Simulation summary

formula  symmetry  case  method  remark  result
TaNb2CN2  Immm  -  PBE  -  ΔHf -0.87 eV/atom
InGaBiI  P63mc  (10-10) surface, 13.2 Å film  PBE+D3  -  ionization energy 4.85 eV
CdSnPAs  R3m  -  PBEsol  -  ΔHf 0.02 eV/atom
GaAl2AsSb2  P3m1  (11-20) surface, 4.3 Å film  LAK  -  conduction band minimum below the vacuum level 3.53 eV
α-cristobalite-like CO2  P41212  -  PBE  -  calculated electronic band gap 6.61 eV
WMoS2Te2  Cm  freestanding sheet, number of layers: 1  r²SCAN+D3(BJ)  -  cleavage energy Ecl 0.54 J m⁻²
KSn3P3  Pnma  -  PET-OMAD-S (machine-learned potential)  -  ΔHf -0.20 eV/atom
Cd5HgS2Se4  P3m1  -  PET-MAD-S 1.6 (machine-learned potential)  -  elastic stiffness constant C44 13.35 GPa
Ag2AlGaAs2I2 (100) surface  C2  film thickness 15.3 Å  HSE06@PBE  -  calculated electronic band gap 1.12 eV
W2Mo2SeTe7  Pm  neutral missing Te atom (site 6 of 7), 24 atoms per supercell, pure elements as reference  PBE+D3(BJ)  -  ΔEf 2.39 eV
Cd6SeSTe4  Cm  -  PBE  doubtful: the gap is so narrow that the bands may be inverted  mh* (harmonic average over directions) 0.123 m₀
B2NP (11-20) surface  R3m  film thickness 7.2 Å  PBEsol  -  ionization energy 5.03 eV
AlGa3Te2Se2  Cm  -  PBE+D3(BJ)  -  average distance d_avg from Al to the 4 nearest atoms 2.531 Å; average distance d_avg from Ga to the 4 nearest atoms 2.562 Å
LiAgF4 (001) surface  P21/c  film thickness 4.0 Å  HSE06@PBE  -  calculated electronic band gap 3.75 eV
InAlO3  C2/m  -  PBEsol  -  calculated widest DOS gap near the Fermi level EF 2.468 eV; calculated E_gap (HOMO-LUMO) 2.468 eV
SrZnAlSi2 (11-20) surface  P3m1  film thickness 6.2 Å  PBE+D4  -  electronic density of states near the Fermi level (within about 0.2 eV) 0.289 states/eV per atom
WMoS3Te  P3m1  -  PBE+D3(BJ)  -  a-axis lattice constant 3.234 Å; c-axis length 24.93 Å
Hf4Se4Te3S  P3m1  sheet, 1 layer  r2SCAN  doubtful  ionization energy 5.07 eV
La2Zr2O7 (lanthanum zirconium oxide)  Fd-3m  -  revPBE  doubtful  mh* (harmonic average over directions) 0.819 m₀
Ga4TeSe2S  P2/m  sheet, 1 layer  PBE+D4  doubtful  conduction band minimum below the vacuum level 4.06 eV
Y2TaNbO8  C2  -  PBE0@PBE  -  calculated widest DOS gap near the Fermi level EF 6.365 eV; calculated E_gap (HOMO-LUMO) 6.365 eV
CuSi2P3 (11-20) surface  P3m1  film thickness 7.5 Å  PBE+D4  doubtful: it includes the strain energy of another functional's geometry  surface formation energy 0.85 J m⁻²
Li3TlTe3  Pm-3m  neutral missing Tl atom, 28-atom simulation cell  PW91  -  electronic density of states near the Fermi level (within about 0.4 eV) 0.479 states/eV per atom
Th2Cu (101) surface  I4/mcm  film thickness 11.1 Å  r²SCAN+D3(BJ)  doubtful: it includes the strain energy of another functional's geometry  surface formation energy 1.54 J m⁻²
GaTe (gallium monotelluride)  R3m  freestanding sheet, 3 monolayers  HSE06@PBE  doubtful  conduction band minimum below the vacuum level 3.90 eV
HfSSe  P21/m  freestanding sheet, number of layers: 1  WC  doubtful: it includes the strain energy of another functional's geometry  cleavage energy Ecl 0.02 J m⁻²
HAlO2  Pa-3  N atom occupying an O lattice site, site fraction 1/16  r²SCAN+rVV10  -  total magnetic moment per cell 1 μB; largest local magnetic moment (spin contribution) 0.381 μB
Sc2GaAlN4  Cm  -  r2SCAN  -  me* 0.43 m₀
CaB3C3  R3m  Ce substituting for Ca, 1 in 4  PBE  doubtful: it includes the strain energy of another functional's geometry  ΔE_sub -0.94 eV
WN (tungsten mononitride)  P63mc  (10-10) facet, film thickness 5.0 Å  PBE  doubtful  electronic density of states near the Fermi level (within about 0.4 eV) 0.766 states/eV per atom
CsLaCdN2 (100) surface  Cmc21  film thickness 7.4 Å  PBEsol  -  conduction band minimum below the vacuum level 2.26 eV
Y2CoAgBi2 (11-20) surface  R3m  film thickness 9.3 Å  PBE  -  ionization energy 3.64 eV